Crystal & Symmetry & System & Functional & Result \\
\hline
HgZnPI & Pmm2, #25 & (001) plane strained biaxially by -2% & GGA-PBEsol & longest distance from Zn to its first shell of neighbours 2.302 Å; strain normal to the (001) plane 2.148 % \\
Cd4ZnTe5 & Cm, #8 & (001) plane strained biaxially by -1% & GGA-PBEsol & longest distance from Zn to its first shell of neighbours 2.656 Å; strain normal to the (001) plane 1.117 % \\
Zn3O2S & Imm2 & at 12 GPa & GGA-PBE & longest distance from Zn to its first shell of neighbours 1.972 Å; change in volume -9.046 % \\
orthorhombic zinc germanium nitride & - & (001) plane strained biaxially by +1% & GGA-PBE & longest distance from Zn to its first shell of neighbours 2.090 Å; strain normal to the (001) plane -0.457 % \\
orthorhombic zinc silicon nitride & Pna21, #33 & - & GGA-PBEsol & longest distance from Zn to its first shell of neighbours 2.041 Å \\
Sc3Zn2CdGa3O12 & Cm, #8 & under uniaxial strain of -3% in the [010] direction & GGA-PBEsol & longest distance from Zn to its first shell of neighbours 1.969 Å; mean transverse strain 1.004 % \\
MgCd2ZnTe4 & Cm, #8 & under uniaxial strain of +1% in the [001] direction & GGA-PBE & longest distance from Zn to its first shell of neighbours 2.735 Å; mean transverse strain -0.313 % \\
MgZn2O3 & Cmc21, #36 & under uniaxial strain of -2% in the [010] direction & GGA-PBEsol & longest distance from Zn to its first shell of neighbours 1.985 Å; mean transverse strain 0.722 % \\
Mg2Zn2TeSe3 & Fmm2, #42 & (001) plane strained biaxially by +0.75% & GGA-PBE & longest distance from Zn to its first shell of neighbours 2.661 Å; strain normal to the (001) plane -0.909 % \\
CdZnSeS & Pmm2, #25 & (001) plane strained biaxially by -2% & GGA-PBE & longest distance from Zn to its first shell of neighbours 2.473 Å; strain normal to the (001) plane 2.452 % \\
CaCdZn2O4 & Amm2, #38 & (010) plane strained biaxially by -1.5% & GGA-PBEsol & longest distance from Zn to its first shell of neighbours 2.002 Å; strain normal to the (010) plane 1.903 % \\
cesium tetrabromozincate (Cs2ZnBr4) & Pnma, #62 & under uniaxial strain of +0.5% in the [010] direction & r2SCAN meta-GGA & longest distance from Zn to its first shell of neighbours 2.414 Å \\